[r2SCAN+rVV10] fluorinated α-Al2O3(0001) with 15.3 F/nm², ligand transfer F* + SnCl4 → Cl* + SnFCl3, which hands Cl to a top Al atom (originally bonded to 3 O and 3 F), 1.37 nm² cell (remark: a surface atom is also pulled from its site; the product has a lower form): length of the newly formed Cl-Al bond in the product = 2.05 Å